DFT results

Compound, Symmetry, System, Theory, Remark, Result
silicon substituted for carbon near the interface of SiO2 with the (1-100) face of 4H-SiC, -, "5.6 Å into the 4H-SiC from interface 1, at a site bonded to 4 Si, Fermi level at the VBM of 4H-SiC, against Si and graphite", HISS, one site in one model; not checked against measurements, formation energy of the defect with charge q = +2 4.06 eV; formation energy of the defect with charge q = +1 4.09 eV; formation energy of the defect with charge q = 0 4.71 eV
Ga vacancy near the interface between Al2O3 and In0.5Ga0.5As(110), -, "5.0 Å into the In0.5Ga0.5As from interface 1, the upper (110) face of In0.5Ga0.5As against Al2O3, at a site bonded to 4 As, Fermi level at the VBM of In0.5Ga0.5As, against α-Ga", hybrid DFT (HSE06), one site in one model; a hybrid's energy for a metal is a doubtful reference; not checked against measurements, formation energy of the defect with charge q = -1 3.63 eV
niobium trialuminide (NbAl3), I4/mmm, "V_Al (q = 0) defect, rich limits set by the pure elements or spontaneous vacancies, ignoring other compounds", RPBE on r²SCAN geometries, not checked against measurements, E_f (Nb-rich) 1.50 eV; E_f (Al-rich) 2.06 eV
an O vacancy in amorphous Ga-Sn-Zn oxide (Ga:Sn:Zn = 1:2:4), -, "mean over 3 sites with 1 Sn + 3 Zn around the O site, Fermi level at the conduction band minimum, against ½O2", hybrid DFT (HSE06), "a learned potential made the glass; not checked against measurements; some of its traps are shallow in r2SCAN, and may ionise in a larger cell", formation energy at charge 0 3.09 eV
O interstitial in amorphous In-Ga-Zn-O (In:Ga:Zn = 1:1:4), -, "at a site where it rests at charge 0 as a peroxide ion, with O bonded to Zn at 2.00 Å, In at 2.20 Å, and O bonded to Zn at 1.97 Å, Zn at 1.99 Å, Fermi level at the conduction band minimum, against ½O2", HISS, "a learned potential made the glass; not checked against measurements, and a related check on crystals missed; one site in one model; includes a lasting rearrangement of the glass", formation energy at charge -2 -2.34 eV
NH2 on Ru(0001) with 1.3 cod nm⁻² preadsorbed, -, "1.59 nm² cell, cod: 1,5-cyclooctadiene", r²SCAN+rVV10//rev-vdW-DF2, the same calculation in rev-vdW-DF2 missed its lab check on clean surfaces, formation energy referenced to gas-phase NH3 and H2 -0.65 eV
interstitial H near the interface of amorphous ZrO2 on amorphous Al2O3, -, "0.3 Å into the amorphous Al2O3 from interface 2, bonded to 1 O at charge +1, bonded to 2 Zr at charge -1, Fermi level at the VBM of amorphous ZrO2, against H2 molecules", DFT (r2SCAN), one site in one model; not checked against measurements, formation energy of the defect with charge q = +1 -2.11 eV; formation energy of the defect with charge q = -1 3.42 eV
Ga vacancy near the Si3N4 interface on both polar faces of Al0.25Ga0.75N, -, "0.7 Å into the Al0.25Ga0.75N from interface 1, the metal face, (0001), of Al0.25Ga0.75N against Si3N4, at a site bonded to 4 N, Fermi level at the VBM of Al0.25Ga0.75N, against α-Ga", DFT (r2SCAN), one site in one model; not checked against measurements, formation energy of the defect with charge q = 0 7.31 eV; formation energy of the defect with charge q = -1 8.51 eV; formation energy of the defect with charge q = -2 10.28 eV; formation energy of the defect with charge q = -3 12.60 eV
interstitial H near the HfO2/Si(001) interface, -, "0.1 Å into the amorphous HfO2 from interface 2, the lower (001) face of Si against HfO2, bonded to 2 Si at charge +1, bonded to 1 Si at charge -1, Fermi level at the VBM of Si, against H2 molecules", DFT (r2SCAN), one site in one model; its rebonding leaves an atom further out short of a bond; not checked against measurements, formation energy of the defect with charge q = 0 0.84 eV
H interstitial in amorphous In-Mg-Zn-O (In:Mg:Zn = 3:1:2), -, "mean over sites, Fermi level at the conduction band minimum, against ½H2", DFT (r2SCAN), "a learned potential made the glass; not checked against measurements; some of its traps are shallow in r2SCAN, and may ionise in a larger cell", formation energy at charge -1 0.76 eV
SiH3SiHSiH3 adsorbed on Ni-terminated δ-Ni2Si(100) (axes b < a < c) precovered with 13.4 Si per nm², -, 1.05 nm² cell, optB88-vdW//rev-vdW-DF2, the same calculation in rev-vdW-DF2 missed its lab check on clean surfaces; the surface itself rearranges, formation energy referenced to gas-phase SiH4 and H2 -1.20 eV
O vacancy near the interface of HfO2/SiO2 on Si(001) (model 2), -, "1.1 Å into the amorphous HfO2 from interface 3, the second interface of SiO2 with HfO2, at a site bonded to 2 Hf + 1 Si, Fermi level at the VBM of Si, against O2 molecules", HISS, one site in one model; includes a wider rearrangement of the stack; not converged with the cell's size; a lower structure may be missing; not checked against measurements, formation energy of the defect with charge q = +2 4.29 eV
CH2OH* on Mo(321) with C5H5 preadsorbed at 2.4 nm⁻², -, 1.67 nm² cell, RPBE//rev-vdW-DF2, the same calculation in rev-vdW-DF2 missed its lab check on clean surfaces; the layer has a lower arrangement that the search missed, "formation energy referenced to gas-phase CH4, H2O and H2 1.93 eV"
Al(iPr-amd)I adsorbed on Al-terminated Ni2Al3(10-11), -, "iPr-amd: N,N'-diisopropylacetamidinate", RPBE//rev-vdW-DF2, "the same calculation in rev-vdW-DF2 missed its lab check; some starts fell apart, so it may be short-lived", "ΔE_form, energy zero set by solid Al and CH4, NH3, HI and H2 gases 6.41 eV"
oxygen interstitial in a-InGaZnO4, -, "at a site where it rests at charge 0 as a peroxide ion, with O bonded to Ga at 1.86 Å, and O bonded to Zn at 2.01 Å, In at 2.15 Å, Fermi level at the conduction band minimum, against ½O2", hybrid DFT (HSE06), "a learned potential made the glass; not checked against measurements, and a related check on crystals missed; one site in one model; includes a lasting rearrangement of the glass", formation energy at charge -2 -1.43 eV
SiH2Cl adsorbed on the CH3-precovered Si-terminated NbSi2(10-12) surface (7.8 CH3/nm²), -, 1.53 nm² cell, r²SCAN+rVV10//rev-vdW-DF2, "the same calculation in rev-vdW-DF2 missed its lab check on clean surfaces; the surface itself rearranges; the layer rearranges into a higher form than its reference, and a lower one may exist; may include a further rebuilding of the surface", "formation energy referenced to gas-phase SiH4, HCl and H2 -1.09 eV; adsorption energy penalty vs. the clean surface (positive = weaker binding) 0.76 eV"
interstitial F in amorphous Ga-Zn oxide (Ga:Zn = 1:2), -, "at a site where it rests at charge -1 as a fluoride ion, with F bonded to Ga at 1.96 Å, Zn at 2.05 Å, Zn at 2.42 Å, Fermi level at the conduction band minimum, against ½F2", HSE06 (relaxed in HSE06), a learned potential made the glass; not checked against measurements; one site in one model, formation energy at charge -1 -3.23 eV
adsorbed Zn(C2H5) on Pt(111), -, -, RPBE//rev-vdW-DF2, the same calculation in rev-vdW-DF2 missed its lab check, "formation energy with Zn(s), CH4(g) and H2(g) as reference states 0.62 eV"
MeCp adsorbed on Rh(100), -, -, optB88-vdW//rev-vdW-DF2, the same calculation in rev-vdW-DF2 missed its lab check, formation energy referenced to gas-phase CH4 and H2 3.68 eV
near-interfacial oxygen vacancy in the Al2O3/Al0.25Ga0.75N(0001) system, -, "3.1 Å into the amorphous Al2O3 from interface 1, the Ga face, (0001), of Al0.25Ga0.75N against Al2O3, at a site bonded to 3 Al, Fermi level at the VBM of Al0.25Ga0.75N, against O2 molecules", HISS, one site in one model; not converged with the cell's size; a lower structure may be missing; not checked against measurements, formation energy of the defect with charge q = +2 -0.17 eV
interstitial H near the GeO2/Ge(111) interface, -, "1.2 Å into the amorphous GeO2 from interface 1, bonded to 1 O at charge +1, bonded to 1 O at charge -1, Fermi level at the VBM of Ge, against H2 molecules", DFT (r2SCAN), one site in one model; not checked against measurements, formation energy of the defect with charge q = +1 0.11 eV
O-site Cl dopant in amorphous InGaZnO (In/Ga/Zn = 1/1/2), -, "at an O site originally bonded to Zn at 1.93 Å, Zn at 2.01 Å, In at 2.08 Å, Zn at 2.11 Å, Fermi level at the conduction band minimum, against ½Cl2 and ½O2", HSE06 (relaxed in HSE06), a learned potential made the glass; not checked against measurements; one site in one model; includes a lasting rearrangement of the glass, formation energy at charge +1 1.17 eV
Hf(MeCp)(CH3) adsorbed on Si-terminated HfSi(210) (axes b < c < a), -, -, optB88-vdW//rev-vdW-DF2, the same calculation in rev-vdW-DF2 missed its lab check, "formation energy with Hf(s), CH4(g) and H2(g) as reference states 4.30 eV"
adsorbed CCCH2CH2C(O)O on Ir(100), -, -, rev-vdW-DF2, this method missed its lab check, "formation energy referenced to gas-phase CH4, H2O and H2 4.44 eV"
interstitial O near the interfaces of the Hf0.5Zr0.5O2/SiO2/Si(001) structure, -, "1.7 Å into the amorphous Hf0.5Zr0.5O2 from interface 2, the first interface of SiO2 with Hf0.5Zr0.5O2, bonded to 1 Si + 1 Zr at charge -2, Fermi level at the VBM of Si, against O2 molecules", hybrid DFT (HSE06), one site in one model; the defect moves or rebonds away from this site; not checked against measurements, formation energy of the defect with charge q = -2 -1.97 eV
Hf(cyclo[CCHCHCHCH])Cp(NH)Cl adsorbed on Hf/N-terminated HfN(100), -, -, rev-vdW-DF2, this method missed its lab check, "ΔE_form, energy zero set by solid Hf and CH4, HCl, NH3 and H2 gases 4.69 eV"
SiCl2OC(CH3)(CHC(CH3)(O)) adsorbed on Co/Si-terminated CoSi2(110), -, -, r²SCAN+rVV10//rev-vdW-DF2, the same calculation in rev-vdW-DF2 missed its lab check, "formation energy relative to CH4(g), H2O(g), SiH4(g), HCl(g) and H2(g) 1.18 eV"
a-Ga-Zn-O (Ga:Zn = 5:1) containing an O_i defect, -, "at a site where it rests at charge 0 as a peroxide ion, with O bonded to Ga at 1.98 Å, Zn at 2.02 Å, and O bonded to Ga at 1.89 Å, Zn at 2.06 Å, Fermi level at the conduction band minimum, against ½O2", HSE06 (relaxed in HSE06), "a learned potential made the glass; not checked against measurements, and a related check on crystals missed; one site in one model; includes a lasting rearrangement of the glass", formation energy at charge 0 0.90 eV
interstitial O near the SiO2/GaN interfaces on both polar faces, -, "0.1 Å into the GaN from interface 1, the Ga face, (0001), of GaN against SiO2, bonded to 2 Si at charge 0, bonded to 2 Ga at charge -2, Fermi level at the VBM of GaN, against O2 molecules", DFT (r2SCAN), one site in one model; not checked against measurements, formation energy of the defect with charge q = -1 1.33 eV; formation energy of the defect with charge q = -2 2.95 eV
near-interfacial H_i defect in an a-La2O3/a-SiO2 stack, -, "5.5 Å into the amorphous La2O3 from interface 1, bonded to 1 La + 1 O at charge +2, bonded to 4 La at charge -1, Fermi level at the VBM of amorphous La2O3, against H2 molecules", HISS, one site in one model; not checked against measurements, formation energy of the defect with charge q = +2 -4.51 eV
Ni(cyclo[C(CHCH3)CHCHCHCH]) adsorbed on Ni/Si-terminated NiSi(010) (axes b < a < c), -, -, RPBE//rev-vdW-DF2, the same calculation in rev-vdW-DF2 missed its lab check; a bond is so stretched that an adsorbate may be little more than its pieces, "formation energy with Ni(s), CH4(g) and H2(g) as reference states 7.44 eV"
"CH2C(C)CH on η2-CuAl(001), Al/Cu termination, axes chosen so that b < c < a", -, -, rev-vdW-DF2, this method missed its lab check, formation energy referenced to gas-phase CH4 and H2 5.63 eV